Relaxed structures from a DFT study of an N vacancy near the interface of HfO2 on GaN(0001)

They can include metastable forms and reference structures, such as a clean host or a free molecule. Learned potentials proposed many of the starting structures, and made any amorphous part.

A reaction's end (Ga75H6Hf36N74O73, charge +1), relaxed in r2SCAN:
264
Lattice="11.4785 0 0 -0.4415 11.47 0 0.3635 -0.1144 23.3649" pbc="T T T"
N 6.719 0.419 0.08
N 8.946 2.601 0.069
N 5.78 3.369 0.072
N 2.564 3.975 0.109
N 10.982 4.726 0.139
N 4.897 6.374 0.109
N 1.837 7.026 0.13
N 10.253 7.875 0.092
N 0.996 10.253 0.108
N 0.569 1.587 0.166
N 7.001 8.634 0.195
N 4.168 9.343 0.211
N 8.013 5.632 0.254
N 9.327 10.929 0.315
N 3.671 0.977 0.358
Ga 4.372 4.561 0.704
Ga 0.56 8.429 0.689
Ga 8.815 9.08 0.702
Ga 2.802 10.595 0.748
Ga 8.482 0.846 0.777
Ga 10.731 2.909 0.797
Ga 7.547 3.784 0.771
Ga 1.263 5.264 0.788
Ga 9.836 6.107 0.806
Ga 5.844 10.079 0.829
Ga 5.394 1.621 0.868
Ga 2.245 2.197 0.882
Ga 6.637 6.857 0.927
Ga 3.558 7.602 0.874
Ga -0.342 11.387 0.973
N 8.467 0.762 2.747
N 7.574 3.811 2.748
N 4.446 4.563 2.705
N 0.511 8.392 2.706
N 8.876 9.14 2.707
N 2.73 10.67 2.742
N 5.378 1.536 2.803
N 2.265 2.25 2.822
N 10.675 2.998 2.774
N 1.357 5.315 2.762
N 9.772 6.096 2.762
N 6.671 6.854 2.833
N 3.579 7.616 2.814
N 5.83 9.976 2.786
N -0.382 11.419 2.871
Ga 10.208 7.891 3.346
Ga 6.713 0.271 3.422
Ga 3.608 0.977 3.401
Ga 8.902 2.532 3.401
Ga 5.798 3.328 3.388
Ga 2.7 4.048 3.379
Ga 11.075 4.795 3.384
Ga 8.019 5.583 3.417
Ga 4.898 6.319 3.394
Ga 1.796 7.102 3.38
Ga 7.128 8.664 3.397
Ga 4.061 9.427 3.371
Ga 0.982 10.152 3.393
Ga 9.305 10.912 3.401
Ga 0.501 1.749 3.455
N 5.803 3.302 5.348
N 2.712 4.048 5.346
N 4.929 6.33 5.342
N 10.181 7.878 5.319
N 4.05 9.422 5.333
N 6.702 0.237 5.37
N 3.598 0.983 5.361
N 0.495 1.765 5.402
N 8.898 2.523 5.372
N 11.077 4.81 5.356
N 8.013 5.584 5.375
N 1.81 7.112 5.388
N 7.121 8.644 5.363
N 0.95 10.182 5.351
N 9.321 10.924 5.363
Ga 1.365 5.283 5.939
Ga 3.639 7.636 5.901
Ga 0.44 8.421 5.913
Ga 11.527 -0.026 5.992
Ga 8.459 0.737 6.012
Ga 5.369 1.505 5.969
Ga 2.275 2.26 5.987
Ga 10.652 3.039 6.033
Ga 7.571 3.796 5.992
Ga 4.475 4.562 5.984
Ga 9.775 6.099 5.999
Ga 6.684 6.861 5.997
Ga 8.876 9.151 6.012
Ga 5.807 9.924 5.994
Ga 2.717 10.67 5.99
N 5.372 1.483 7.914
N 2.276 2.275 7.939
N 7.578 3.789 7.949
N 4.479 4.563 7.933
N 3.631 7.621 7.874
N 0.426 8.409 7.881
N 11.526 -0.015 7.955
N 8.459 0.721 7.97
N 10.672 3.058 8.011
N 1.375 5.318 7.954
N 9.776 6.096 7.972
N 6.672 6.864 7.967
N 8.881 9.153 7.98
N 5.789 9.905 7.952
N 2.699 10.655 7.952
Ga 1.817 7.141 8.078
Ga 3.607 0.989 8.543
Ga 5.798 3.262 8.536
Ga 6.684 0.21 8.588
Ga 0.526 1.754 8.6
Ga 8.893 2.502 8.588
Ga 2.73 4.05 8.582
Ga 7.999 5.582 8.58
Ga 4.906 6.336 8.586
Ga 10.179 7.873 8.628
Ga 7.113 8.654 8.627
Ga 4.039 9.393 8.597
Ga 0.914 10.178 8.564
Ga 9.34 10.928 8.643
Ga 11.093 4.854 8.668
H 2.027 8.29 9.592
H 1.921 7.67 10.069
N 6.683 0.179 10.537
N 3.619 0.981 10.468
N 5.8 3.236 10.463
N 2.744 4.064 10.521
N 7.977 5.57 10.531
N 0.899 10.158 10.525
N 0.558 1.761 10.572
N 8.901 2.477 10.557
N 4.871 6.326 10.564
N 10.158 7.856 10.6
N 7.092 8.666 10.583
N 3.987 9.342 10.57
N 9.362 10.928 10.613
N 11.138 4.879 10.674
Ga 7.541 3.762 11.049
Ga 2.358 2.269 11.144
Ga 10.685 3.044 11.09
Ga 2.687 10.69 11.11
Ga 8.425 0.671 11.183
Ga 5.379 1.472 11.163
Ga 4.522 4.496 11.165
Ga 6.68 6.877 11.15
Ga 11.552 0.007 11.284
Ga 1.532 5.405 11.256
Ga 9.698 6.082 11.322
Ga 3.639 7.588 11.338
Ga 0.259 8.559 11.317
Ga 8.821 9.168 11.348
Ga 5.748 9.924 11.29
O 10.611 2.811 12.939
O 7.526 3.656 12.907
H 8.865 9.22 12.896
O 2.506 10.964 12.891
O 5.363 1.265 12.961
O 2.519 2.302 13.025
O 4.844 4.235 12.984
O 6.409 6.891 12.979
O 0.326 0.086 13.142
O 8.308 0.614 13.104
O 2.141 5.171 13.071
O 9.226 6.231 13.087
O 0.559 8.632 13.105
O 5.633 9.906 13.141
O 3.399 7.881 13.158
Hf 8.83 2.47 13.919
Hf 1.557 7.002 13.901
Hf 0.72 1.946 14.001
Hf 6.526 5.099 14.097
Hf 3.915 0.818 14.163
Hf 5.189 8.046 14.242
Hf 1.242 10.196 14.411
Hf 3.47 4.373 14.465
O 11.45 5.956 14.676
O 4.764 6.062 14.652
Hf 6.904 11.101 14.665
Hf 9.447 6.198 15.033
O 6.86 9.016 14.979
O 8.872 4.129 15.053
O 1.856 0.786 15.179
O 1.528 3.393 15.236
O 3.095 10.463 15.207
O 10.457 1.878 15.384
O 5.58 0.397 15.544
O 7.758 1.709 15.53
O 3.995 2.496 15.488
O 2.441 5.939 15.464
O 1.475 8.267 15.498
O 7.442 6.346 15.589
O 5.984 4.099 15.753
O 11.319 10.148 15.837
O 8.568 10.74 15.879
O 4.32 8.406 16.146
O 9.704 7.937 16.243
Hf 0.717 4.939 16.335
Hf 10.727 0.195 16.689
Hf 5.994 2.227 16.705
Hf 7.855 8.851 16.678
O 9.993 5.244 16.84
Hf 9.355 3.146 16.915
Hf 4.224 10.426 16.878
Hf 2.987 7.171 17.022
Hf 2.519 2.214 17.067
O 6.27 10.189 17.129
Hf -0.004 8.59 17.224
O 4.654 5.874 17.315
O 2.453 4.346 17.362
Hf 6.675 5.482 17.426
O 0.709 6.581 17.534
O 0.842 1.206 17.573
O 7.516 3.467 17.573
O 11.397 3.613 17.626
O 3.545 0.516 17.732
O 6.897 7.521 17.92
O 2.037 8.913 17.892
O 9.794 1.448 18.047
O 4.432 2.836 18.12
O 10.641 10.223 18.216
O 6.101 0.908 18.337
O 8.216 9.582 18.676
Hf 3.834 4.745 18.806
O 8.435 5.816 18.79
Hf 10.414 5.63 18.851
O 4.447 9.825 18.85
O 3.075 6.736 19.08
O 10.434 7.67 19.116
Hf 11.519 2.272 19.205
Hf 6.397 10.575 19.17
O 2.126 2.729 19.328
O 5.873 4.868 19.256
Hf 4.321 1.155 19.639
O 10.051 3.732 19.628
Hf 7.936 7.592 19.72
Hf 2.863 8.953 19.731
Hf 9.652 10.495 19.967
O 11.402 0.583 20.336
O 8.362 0.184 20.433
O 6.456 8.928 20.442
O 2.37 10.751 20.365
O 5.717 0.066 20.745
O 5.547 2.516 20.694
O 1.351 5.138 20.714
O 1.356 7.915 20.845
O 3.898 4.712 20.959
O 9.048 8.758 21.013
O 10.057 5.916 21.056
O 4.005 7.935 21.13
Hf 6.15 4.421 21.166
O 6.907 6.465 21.176
O 11.181 9.875 21.243
O 2.956 1.51 21.342
O 11.661 2.879 21.289
O 7.927 3.431 21.267
Hf 10.849 7.843 21.298
Hf 2.129 3.362 21.429
Hf 2.635 6.449 21.409
Hf 7.092 1.351 21.501
Hf 1.447 -0.039 21.622
Hf 9.974 3.942 21.66
Hf 5.789 8.027 22.052
H 8.265 5.757 22.628
H 3.991 0.973 22.705
H 9.793 10.825 22.669

A reaction's end (Ga75H6Hf36N74O73, charge +1), relaxed in r2SCAN:
264
Lattice="11.4785 0 0 -0.4415 11.47 0 0.3635 -0.1144 23.3649" pbc="T T T"
N 8.899 2.562 0.017
N 5.773 3.369 0.043
N 6.722 0.397 0.079
N 0.571 1.577 0.104
N 2.553 3.975 0.116
N 10.95 4.709 0.116
N 4.883 6.366 0.112
N 10.266 7.854 0.084
N 0.996 10.239 0.111
N 1.846 7.02 0.169
N 7.011 8.611 0.21
N 4.167 9.325 0.2
N 3.651 0.966 0.299
N 8.002 5.619 0.251
N 9.326 10.907 0.308
Ga 10.689 2.886 0.741
Ga 4.364 4.552 0.709
Ga 0.558 8.421 0.71
Ga 8.828 9.054 0.708
Ga 2.796 10.577 0.743
Ga 8.478 0.816 0.79
Ga 5.382 1.609 0.832
Ga 7.54 3.77 0.758
Ga 1.237 5.254 0.795
Ga 9.821 6.097 0.809
Ga 5.844 10.061 0.84
Ga 2.236 2.189 0.864
Ga 6.633 6.834 0.95
Ga 3.558 7.593 0.908
Ga -0.341 11.37 0.954
N 8.452 0.731 2.746
N 10.651 2.964 2.728
N 7.558 3.789 2.731
N 4.434 4.549 2.699
N 0.5 8.369 2.706
N 8.871 9.109 2.711
N 2.724 10.642 2.737
N 5.361 1.515 2.769
N 2.252 2.219 2.793
N 1.333 5.288 2.754
N 9.751 6.08 2.76
N 6.649 6.83 2.848
N 3.566 7.595 2.826
N 5.815 9.946 2.792
N -0.389 11.392 2.851
Ga 6.691 0.248 3.416
Ga 3.597 0.95 3.39
Ga 0.482 1.723 3.428
Ga 8.881 2.507 3.388
Ga 5.781 3.305 3.376
Ga 2.685 4.021 3.362
Ga 11.047 4.762 3.366
Ga 7.999 5.558 3.423
Ga 4.875 6.302 3.424
Ga 1.778 7.077 3.389
Ga 10.208 7.869 3.369
Ga 7.122 8.639 3.411
Ga 4.046 9.395 3.399
Ga 0.97 10.12 3.403
Ga 9.298 10.882 3.398
N 3.587 0.948 5.344
N 5.779 3.279 5.332
N 2.697 4.007 5.314
N 11.036 4.77 5.325
N 10.192 7.854 5.34
N 6.675 0.208 5.361
N 0.473 1.723 5.37
N 8.859 2.491 5.352
N 7.976 5.56 5.377
N 4.887 6.317 5.369
N 1.786 7.066 5.361
N 7.112 8.614 5.374
N 4.027 9.367 5.356
N 0.934 10.125 5.361
N 9.304 10.888 5.354
Ga 1.338 5.245 5.912
Ga 8.439 0.7 5.997
Ga 5.352 1.488 5.967
Ga 2.253 2.223 5.955
Ga 10.621 2.993 5.992
Ga 7.539 3.77 5.995
Ga 4.448 4.536 5.978
Ga 9.747 6.076 5.983
Ga 6.645 6.837 6.016
Ga 3.564 7.59 5.979
Ga 0.465 8.351 5.99
Ga 8.874 9.115 6.025
Ga 5.786 9.89 5.995
Ga 2.702 10.634 5.986
Ga 11.072 11.399 5.979
N 1.317 5.189 7.848
N 5.363 1.482 7.912
N 2.251 2.205 7.904
N 4.444 4.546 7.925
N 9.729 6.083 7.95
N 5.771 9.879 7.946
N 2.693 10.62 7.934
N 11.07 11.398 7.934
N 8.441 0.677 7.952
N 10.613 2.98 7.957
N 7.531 3.769 7.957
N 6.615 6.843 7.989
N 3.535 7.578 7.962
N 0.465 8.335 7.974
N 8.883 9.112 7.995
Ga 1.762 6.982 8.386
Ga 3.601 0.945 8.508
Ga 2.705 3.978 8.522
Ga 11.014 4.78 8.547
Ga 6.665 0.19 8.573
Ga 0.491 1.705 8.557
Ga 8.84 2.462 8.563
Ga 5.744 3.268 8.578
Ga 7.96 5.569 8.576
Ga 4.841 6.309 8.636
Ga 7.102 8.637 8.622
Ga 4.018 9.365 8.602
Ga 0.921 10.143 8.57
Ga 9.331 10.895 8.642
Ga 10.187 7.837 8.668
H 1.605 6.503 9.954
N 3.644 0.957 10.422
N 6.689 0.21 10.518
N 0.51 1.754 10.526
N 8.83 2.462 10.534
N 5.715 3.3 10.524
N 2.734 3.965 10.48
N 7.923 5.585 10.53
N 0.91 10.248 10.509
N 10.961 4.806 10.55
N 4.757 6.347 10.624
N 7.112 8.669 10.574
N 4.057 9.428 10.56
N 9.358 10.916 10.619
N 10.236 7.84 10.661
Ga 1.315 5.131 10.917
Ga 10.606 2.989 11.037
Ga 7.488 3.769 11.039
Ga 5.372 1.492 11.137
Ga 2.34 2.184 11.058
Ga 6.605 6.893 11.107
H 1.951 7.912 11.078
Ga 2.705 10.705 11.097
Ga 8.419 0.664 11.175
Ga 11.547 0.01 11.287
Ga 9.638 6.085 11.336
Ga 3.61 7.736 11.339
Ga 0.407 8.598 11.283
Ga 5.795 9.962 11.27
Ga 4.412 4.529 11.364
Ga 8.857 9.145 11.355
O 1.8 5.847 12.45
O 5.421 1.304 12.941
O 2.534 2.081 12.899
O 10.602 2.823 12.901
O 7.499 3.655 12.9
O 6.435 6.947 12.947
H 8.862 9.206 12.908
O 2.609 10.888 12.907
O 0.385 0.096 13.145
O 8.352 0.642 13.106
O 9.093 6.138 13.126
O 0.589 8.697 13.128
O 5.757 9.97 13.133
O 4.727 4.425 13.226
O 3.482 7.936 13.199
Hf 0.783 2.028 13.932
Hf 8.846 2.498 13.904
Hf 1.62 7.097 13.902
Hf 3.956 0.859 14.095
Hf 6.75 5.24 14.059
Hf 5.231 8.13 14.24
Hf 1.261 10.251 14.401
Hf 6.989 11.068 14.643
O 0.031 6.031 14.662
O 1.59 3.624 14.815
O 5.11 6.249 14.856
O 8.836 4.185 15.03
O 6.924 9.005 14.991
Hf 9.551 6.229 15.06
O 1.886 0.933 15.235
Hf 3.988 4.526 15.208
O 3.098 10.582 15.27
O 10.472 1.902 15.353
O 2.563 6.031 15.397
O 5.704 0.344 15.539
O 7.833 1.751 15.575
O 4.141 2.389 15.593
O 1.493 8.365 15.58
O 6.017 4.109 15.72
O 7.583 6.404 15.712
O -0.137 10.224 15.823
O 8.59 10.705 15.918
Hf 0.81 4.86 16.196
O 4.313 8.45 16.181
O 9.768 7.943 16.29
Hf 10.695 0.213 16.66
Hf 6.095 2.159 16.734
Hf 7.838 8.724 16.722
O 10.109 5.206 16.792
Hf 9.391 3.161 16.883
Hf 4.309 10.419 16.883
Hf 2.568 1.985 17.041
O 2.616 4.121 17.035
Hf 2.939 7.226 17.049
O 4.536 5.647 17.162
Hf 0.056 8.647 17.201
O 6.335 10.107 17.18
O 11.51 3.465 17.4
Hf 6.658 5.483 17.447
O 0.809 6.515 17.45
O 7.534 3.511 17.582
O 0.897 1.101 17.671
O 3.564 0.407 17.833
O 9.809 1.495 18.033
O 6.767 7.49 18.009
O 2.043 8.909 17.989
O 4.42 2.71 18.213
O 10.636 10.247 18.178
O 6.177 0.849 18.317
Hf 10.491 5.748 18.749
O 8.505 5.924 18.658
O 8.27 9.471 18.7
Hf 3.725 4.601 18.797
O 4.499 9.859 18.894
O 3.088 6.628 19.034
O 10.699 7.73 19.105
Hf 11.549 2.317 19.15
O 5.783 4.867 19.236
Hf 6.483 10.513 19.196
O 2 3.182 19.321
O 10.148 3.852 19.486
Hf 4.43 1.026 19.696
Hf 7.932 7.548 19.798
Hf 2.926 8.955 19.789
Hf 9.73 10.466 19.948
O 11.487 0.583 20.282
O 8.456 0.162 20.418
O 6.511 8.916 20.509
O 2.534 10.735 20.517
O 5.628 2.45 20.708
O 5.851 0.023 20.782
O 1.471 7.955 20.914
O 3.843 4.66 20.958
O 1.234 5.259 20.984
O 9.97 5.992 20.962
O 9.131 8.713 20.992
O 2.9 1.595 21.141
Hf 6.119 4.377 21.15
O 4.085 7.87 21.076
O 11.575 2.869 21.244
O 7.962 3.474 21.201
O 6.896 6.411 21.188
O 11.241 9.871 21.229
Hf 10.943 7.821 21.293
Hf 7.212 1.343 21.518
Hf 2.036 3.41 21.465
Hf 2.693 6.439 21.493
Hf 1.473 -0.024 21.612
Hf 9.971 4.022 21.568
Hf 5.798 8.004 22.102
H 4.001 0.953 22.648
H 8.233 5.746 22.629
H 9.773 10.806 22.66

A reaction's end (Ga75H6Hf36N74O73, charge +1), relaxed in r2SCAN under constraints:
264
Lattice="11.4785 0 0 -0.4415 11.47 0 0.3635 -0.1144 23.3649" pbc="T T T"
N 8.91 2.603 0.046
N 6.718 0.425 0.074
N 0.574 1.614 0.124
N 5.762 3.401 0.06
N 2.554 4.004 0.141
N 10.957 4.734 0.149
N 4.88 6.396 0.129
N 10.266 7.876 0.083
N 0.994 10.266 0.109
N 1.847 7.048 0.186
N 7.011 8.636 0.204
N 4.167 9.352 0.203
N 3.649 0.998 0.302
N 8.003 5.641 0.255
N 9.326 10.938 0.303
Ga 4.359 4.583 0.723
Ga 0.555 8.447 0.706
Ga 8.83 9.081 0.696
Ga 2.796 10.608 0.735
Ga 8.476 0.851 0.784
Ga 5.38 1.639 0.834
Ga 10.698 2.918 0.771
Ga 7.531 3.796 0.771
Ga 1.238 5.283 0.814
Ga 9.822 6.122 0.815
Ga 5.845 10.087 0.83
Ga 2.238 2.219 0.882
Ga 6.635 6.861 0.949
Ga 3.56 7.626 0.916
Ga -0.341 11.405 0.952
N 8.454 0.762 2.745
N 7.556 3.818 2.745
N 4.431 4.576 2.715
N 0.499 8.397 2.713
N 8.871 9.139 2.705
N 2.723 10.677 2.732
N 5.361 1.544 2.773
N 2.252 2.252 2.814
N 10.653 2.996 2.756
N 1.334 5.321 2.779
N 9.751 6.106 2.769
N 6.654 6.858 2.849
N 3.567 7.626 2.84
N 5.821 9.978 2.784
N -0.391 11.424 2.851
Ga 6.694 0.279 3.414
Ga 3.598 0.982 3.394
Ga 0.481 1.751 3.442
Ga 8.88 2.536 3.399
Ga 5.779 3.333 3.386
Ga 2.683 4.052 3.38
Ga 11.047 4.793 3.382
Ga 8 5.586 3.431
Ga 4.881 6.328 3.421
Ga 1.779 7.109 3.398
Ga 10.202 7.896 3.365
Ga 7.124 8.669 3.406
Ga 4.051 9.434 3.384
Ga 0.97 10.155 3.392
Ga 9.296 10.911 3.395
N 3.586 0.982 5.349
N 5.775 3.309 5.344
N 2.69 4.04 5.34
N 11.038 4.8 5.347
N 10.181 7.876 5.338
N 4.036 9.414 5.338
N 6.678 0.241 5.359
N 0.47 1.754 5.386
N 8.862 2.521 5.367
N 7.982 5.586 5.388
N 4.899 6.336 5.364
N 1.79 7.101 5.393
N 7.112 8.641 5.37
N 0.934 10.165 5.351
N 9.304 10.914 5.353
Ga 1.331 5.269 5.928
Ga 3.603 7.636 5.936
Ga 8.441 0.726 6.001
Ga 5.354 1.515 5.971
Ga 2.25 2.249 5.968
Ga 10.621 3.024 6.015
Ga 7.537 3.797 6.004
Ga 4.445 4.565 5.995
Ga 9.747 6.1 6.005
Ga 6.653 6.865 6.019
Ga 0.441 8.404 5.957
Ga 8.87 9.142 6.028
Ga 5.794 9.924 5.992
Ga 2.703 10.666 5.979
Ga 11.068 11.429 5.983
N 5.363 1.506 7.915
N 2.242 2.236 7.917
N 4.427 4.572 7.944
N 1.316 5.263 7.907
N 3.58 7.63 7.913
N 5.782 9.908 7.941
N 2.692 10.647 7.923
N 11.068 11.42 7.936
N 8.446 0.701 7.955
N 10.623 3.019 7.99
N 7.526 3.791 7.965
N 9.736 6.095 7.975
N 6.622 6.866 7.989
N 0.442 8.38 7.952
N 8.885 9.129 7.993
Ga 1.79 7.09 8.161
Ga 3.601 0.969 8.505
Ga 6.669 0.214 8.578
Ga 0.486 1.716 8.576
Ga 8.838 2.485 8.567
Ga 5.738 3.291 8.587
Ga 2.689 3.997 8.559
Ga 11.029 4.816 8.604
Ga 7.957 5.589 8.591
Ga 4.855 6.338 8.646
Ga 7.106 8.66 8.631
Ga 4.029 9.406 8.595
Ga 0.923 10.174 8.579
Ga 9.33 10.909 8.648
Ga 10.177 7.854 8.695
H 2.699 5.993 9.639
H 2.277 6.502 10.038
N 3.65 0.949 10.415
N 6.682 0.211 10.519
N 0.503 1.717 10.545
N 8.812 2.462 10.536
N 5.705 3.311 10.529
N 2.718 3.929 10.518
N 7.908 5.596 10.539
N 4.046 9.426 10.547
N 0.92 10.192 10.505
N 10.98 4.806 10.623
N 4.739 6.376 10.63
N 7.12 8.68 10.577
N 9.354 10.913 10.618
N 10.255 7.839 10.664
Ga 10.58 2.939 11.047
Ga 7.477 3.78 11.045
Ga 5.372 1.499 11.136
Ga 2.341 2.129 11.078
Ga 6.571 6.918 11.111
Ga 2.699 10.697 11.076
Ga 8.413 0.65 11.181
Ga 0.647 8.389 11.172
Ga 1.253 4.842 11.27
Ga 3.418 7.756 11.279
Ga 5.785 9.952 11.266
Ga 11.114 11.398 11.292
Ga 4.414 4.553 11.383
Ga 9.611 6.12 11.351
Ga 8.897 9.133 11.36
O 1.949 5.494 12.725
O 5.391 1.315 12.935
O 2.481 2.122 12.92
O 10.61 2.808 12.914
O 7.507 3.656 12.901
H 8.851 9.21 12.913
O 2.573 10.916 12.879
O 6.421 6.979 12.951
O 8.342 0.64 13.106
O 9.036 6.129 13.136
O 0.609 8.655 13.078
O 5.727 9.984 13.128
O 0.349 0.036 13.157
O 4.792 4.434 13.231
O 3.439 7.909 13.175
Hf 0.749 1.931 13.947
Hf 8.833 2.497 13.914
Hf 1.61 7.067 13.866
Hf 6.764 5.268 14.041
Hf 3.955 0.815 14.105
Hf 5.187 8.15 14.22
Hf 1.265 10.187 14.379
O 0.015 5.978 14.634
Hf 6.975 11.069 14.643
O 5.111 6.268 14.854
O 8.832 4.176 15.035
O 6.888 9.01 14.988
O 1.523 3.385 15.083
Hf 9.541 6.248 15.063
O 1.936 0.826 15.192
Hf 4.026 4.55 15.203
O 3.147 10.47 15.191
O 10.452 1.883 15.374
O 2.538 5.986 15.393
O 5.675 0.338 15.536
O 7.803 1.736 15.562
O 4.155 2.412 15.553
O 1.47 8.3 15.551
O 6.035 4.128 15.724
O 7.58 6.418 15.716
O -0.107 10.22 15.841
O 8.582 10.7 15.914
Hf 0.784 4.868 16.21
O 4.307 8.413 16.198
O 9.76 7.963 16.267
Hf 10.685 0.194 16.679
Hf 6.072 2.155 16.727
Hf 7.817 8.716 16.71
O 10.06 5.24 16.781
Hf 2.544 2.037 16.942
Hf 9.373 3.16 16.892
Hf 4.283 10.398 16.867
Hf 2.932 7.192 17.043
O 2.591 4.159 17.092
O 4.535 5.637 17.162
Hf 0.048 8.624 17.206
O 6.316 10.104 17.175
O 11.428 3.603 17.544
Hf 6.658 5.472 17.452
O 0.798 6.516 17.457
O 0.871 1.201 17.62
O 7.523 3.488 17.584
O 3.545 0.417 17.756
O 9.805 1.495 18.038
O 6.774 7.48 18.014
O 2.043 8.9 17.959
O 4.385 2.706 18.193
O 10.653 10.242 18.194
O 6.163 0.856 18.315
O 8.489 5.882 18.676
O 8.268 9.472 18.687
Hf 3.711 4.597 18.819
Hf 10.48 5.674 18.76
O 4.479 9.871 18.886
O 3.089 6.634 19.038
O 10.666 7.679 19.098
Hf 11.537 2.338 19.187
O 5.775 4.854 19.236
Hf 6.469 10.508 19.186
O 1.975 3.231 19.382
O 10.082 3.813 19.567
Hf 4.392 1.015 19.653
Hf 7.942 7.531 19.791
Hf 2.913 8.943 19.769
Hf 9.716 10.464 19.951
O 11.472 0.586 20.286
O 8.434 0.156 20.412
O 6.513 8.911 20.494
O 2.5 10.74 20.462
O 5.583 2.446 20.706
O 5.819 0.018 20.762
O 1.466 7.959 20.909
O 3.84 4.679 20.982
O 1.221 5.28 21.034
O 9.946 5.982 20.985
O 9.127 8.711 20.988
O 2.876 1.591 21.141
O 4.076 7.892 21.083
O 7.927 3.446 21.224
Hf 6.099 4.367 21.152
O 6.883 6.412 21.189
O 11.237 9.863 21.218
O 11.559 2.875 21.284
Hf 10.937 7.805 21.279
Hf 7.173 1.332 21.494
Hf 2.015 3.417 21.495
Hf 2.693 6.449 21.513
Hf 1.469 -0.027 21.598
Hf 9.937 4.01 21.616
Hf 5.799 8.014 22.091
H 8.231 5.768 22.633
H 3.988 0.997 22.651
H 9.775 10.843 22.655
